## Ti$_{5}$Si$_{3}$N (space group #193)
TM results
N(E) within ~0.4 eV of E$_{F}$: 0.533 states/eV per atom

## MgHfRh₄Zn₂ (space group P4/mmm, no. 123), neutral Zn monovacancy (site 2 of 2), pure-element reservoirs, 32-atom supercell
rSCAN results
remark: doubtful: it includes the strain energy of another functional's geometry
energy of formation: 3.05 eV

## Ti$_{2}$In (space group #194)
DFT (r2SCAN) results
N(E) within ~0.4 eV of E$_{F}$: 1.137 states/eV per atom

## LaY$_{2}$Fe$_{9}$ (space group #166), neutral point defect V$_{Fe}$ (site 1 of 3), 36-atom cell, from the pure elements
PET-OMat-S (machine-learned potential) results
energy of formation: 1.99 eV

## ordered Mg$_{2}$Sn$_{0.5}$Ge$_{0.5}$O$_{4}$ (space group #216)
hybrid DFT (HSE06) results
bulk modulus K: 165 GPa

## CsRbGeCl$_{3}$Br (space group #38)
hybrid DFT (HSE06) results
calculated VBM–CBM gap: 2.33 eV

## Zr$_{3}$GeO$_{8}$ (space group #121), point defect Pb$_{Ge}$, 1 in 4
DD-PBE0 results
calculated maximum gap around the Fermi energy: 4.949 eV
calculated energy gap between occupied and unoccupied states: 4.949 eV

## Ba$_{2}$AuIn$_{4}$Ge$_{3}$ (space group #21), point defect Bi$_{Ge}$ (4-fold site), 1 in 9
rev-vdW-DF2 results
N(E) within ~0.4 eV of E$_{F}$: 0.402 states/eV per atom

## Mg$_{3}$N$_{2}$ (space group #167)
SevenNet-0 (machine-learned potential) results
formation energy from the elements: -0.74 eV/atom
experiment: Mg3N2 (Ia-3): formation enthalpy -461.1 kJ/mol (298 K)

## (010)-oriented Au$_{2}$Ag$_{3}$ surface (space group #71), 8.2 Å film
MS-B86bl results
remark: doubtful
N(E) within ~0.2 eV of E$_{F}$: 0.262 states/eV per atom

## La2Zn7Ag (space group Amm2)
DFT (PBEsol) results
formation energy from the elements: -0.28 eV/atom

## Mg$_{2}$AgGeTe$_{4}$ (space group #121), neutral point defect V$_{Ag}$, 32-atom cell
OFR2 results
N(E) within ~0.4 eV of E$_{F}$: 0.269 states/eV per atom